Computed values

## TiOF [R-3m]
DFT-PBEsol results
mass density: 4.653 g/cc
mean nearest-neighbour distance: 2.085 Å
a: 3.441 Å
average distance from the Ti site to its 8 nearest neighbors: 2.137 Å
experimental value: TiOF (rutile, P42/mnm): density 4.22 g/cm³ (X-ray density, X-ray cell)